crystal	space group	case	functional	remark	result
olivine LiMnAsO4	-	-	GGA-PBE	not the ground state	distance from As to its farthest first-shell neighbor 1.733 Å
marcasite-type RuAs2	Pnnm, no. 58	-	GGA-PBEsol	-	distance from As to its farthest first-shell neighbor 2.494 Å
Ga3Al3N4As2	Pmm2	+2% uniaxial strain along [010]	r2SCAN meta-GGA	-	distance from As to its farthest first-shell neighbor 2.366 Å; mean transverse strain ε_trans -0.591 %
orthorhombic TaNbAsP	Imm2, no. 44	biaxially strained by +2% in the (001) plane	GGA-PBE	-	distance from As to its farthest first-shell neighbor 2.644 Å; εzz (z normal to the (001) plane) -1.793 %
InGaAs2	Cm	+1.2% uniaxial strain along [100]	GGA-PBE	-	distance from As to its farthest first-shell neighbor 2.704 Å; mean transverse strain ε_trans -0.293 %
monoclinic Ga3AlAs3Sb	Cm, no. 8	under uniaxial strain of -1.6% in the [001] direction	r2SCAN meta-GGA	-	distance from As to its farthest first-shell neighbor 2.488 Å; mean transverse strain ε_trans 0.375 %
monoclinic Ga6PAs2Sb3	Pm, no. 6	under uniaxial strain of -1.5% in the [001] direction	GGA-PBE	-	distance from As to its farthest first-shell neighbor 2.536 Å; mean transverse strain ε_trans 0.334 %
ZrAs2	Pnma	-	GGA-PBE	-	distance from As to its farthest first-shell neighbor 2.994 Å
Sn4AsF4Cl	Cm	at 1.5 GPa	rev-vdW-DF2	-	distance from As to its farthest first-shell neighbor 2.779 Å; change in cell volume -6.377 %
NiAs2	C2/c	+3% uniaxial strain along [001]	GGA-PBEsol	-	distance from As to its farthest first-shell neighbor 2.496 Å; mean transverse strain ε_trans -0.826 %
orthorhombic HfTiOs2As2	Amm2, no. 38	biaxially strained by -1% in the (100) plane	DFT-LDA	-	distance from As to its farthest first-shell neighbor 2.791 Å; εzz (z normal to the (100) plane) 1.092 %
monoclinic InTaAs2Cl2	Pm, no. 6	biaxially strained by +1.6% in the (001) plane	PBE+D3(BJ)	-	distance from As to its farthest first-shell neighbor 2.667 Å; εzz (z normal to the (001) plane) -0.576 %
monoclinic Ga3PAs2	Cm, no. 8	under uniaxial strain of -2% in the [010] direction	GGA-PBE	-	distance from As to its farthest first-shell neighbor 2.493 Å; mean transverse strain ε_trans 0.428 %
InAl3As4	P2/m	at 5 GPa	r2SCAN meta-GGA	-	distance from As to its farthest first-shell neighbor 2.769 Å; change in cell volume -5.127 %
orthorhombic In2AlAsSb2	Imm2, no. 44	-	GGA-PBE	-	distance from As to its farthest first-shell neighbor 2.718 Å
monoclinic In2AlAs3	Cc, no. 9	biaxially strained by -1% in the (010) plane	GGA-PBEsol	-	distance from As to its farthest first-shell neighbor 2.634 Å; εzz (z normal to the (010) plane) 0.720 %
Al7PAs6	Imm2	+0.5% biaxial strain in the (001) plane	GGA-PBE	-	distance from As to its farthest first-shell neighbor 2.492 Å; εzz (z normal to the (001) plane) -0.480 %
orthorhombic In7PAs3Sb3	Imm2, no. 44	-	GGA-PBE	-	distance from As to its farthest first-shell neighbor 2.709 Å
orthorhombic Ni4As3Bi	Pmm2, no. 25	under uniaxial strain of -1.5% in the [100] direction	GGA-PBE	-	distance from As to its farthest first-shell neighbor 2.782 Å; mean transverse strain ε_trans 0.614 %
monoclinic Cr2VAs2I2	C2/m, no. 12	biaxially strained by +2% in the (001) plane	GGA-PBEsol	-	distance from As to its farthest first-shell neighbor 2.517 Å; εzz (z normal to the (001) plane) -2.338 %
monoclinic InGaAl2AsSb3	Pm, no. 6	under uniaxial strain of +1% in the [010] direction	r2SCAN meta-GGA	-	distance from As to its farthest first-shell neighbor 2.577 Å; mean transverse strain ε_trans -0.238 %
In3Al2As5	Cm	-1.5% biaxial strain in the (100) plane	GGA-PBE	-	distance from As to its farthest first-shell neighbor 2.668 Å; εzz (z normal to the (100) plane) 1.052 %
In4GaP4As	Cm	-1% biaxial strain in the (001) plane	GGA-PBEsol	-	distance from As to its farthest first-shell neighbor 2.609 Å; εzz (z normal to the (001) plane) 0.999 %
In6AlPAs6	Cm	+1% biaxial strain in the (010) plane	r2SCAN meta-GGA	-	distance from As to its farthest first-shell neighbor 2.670 Å; εzz (z normal to the (010) plane) -0.649 %